Computed values

Cu_5 on single-layer MoTe2, unreacted on the surface
functional: r2SCAN+rVV10
remark: this method missed its lab check; the program warned about an electronic state
energy of the heaped or upright form less the flat-lying form: 0.11 eV